Computed values

compound, symmetry, system, functional, remark, result
lead zirconium titanium oxide (Pb2ZrTiO6), Amm2, -, DFT-PBE, -, elastic Debye temperature θD 247.5 K
cobalt nickel silicide (CoNiSi4), Pmmn, "(100)-oriented surface, film thickness 5.6 Å", DFT (r2SCAN), doubtful: it includes the strain energy of another functional's geometry, surface energy σ 1.8 J/m2
magnesium cadmium tin oxide (MgCdSn2O6), R3, "neutral interstitial oxygen, periodic cell with 40 atoms", DFT-PBE, -, largest atomic shift in the host crystal 0.785 Å
SrCaC2H4O6Cl2, Cm, -, HSE06@PBE, -, calculated bandgap energy 5.3 eV
ordered Mg0.2Hg0.8Te, I-4m2, "(100)-oriented surface, film thickness 9.2 Å", DFT-PBE, doubtful: it includes the strain energy of another functional's geometry, surface energy σ 0.2 J/m2
ZrSiO4, F-43m, "neutral silicon vacancy, periodic cell with 24 atoms", DFT-PBE, -, total magnetization of the cell 2 μB; max. atomic spin moment ms 0.418 μB
HfSiTe4, Cmc21, "(110)-oriented surface, film thickness 7.6 Å", DFT-PBE, -, average nearest-neighbour interatomic distance 2.681 Å; film thickness (nucleus to nucleus) 7.400 Å; closest atom–atom distance 2.503 Å
M'-YTaO4, P2/c, "(010)-oriented surface, film thickness 5.5 Å", DFT-PBE, -, electron affinity 3.0 eV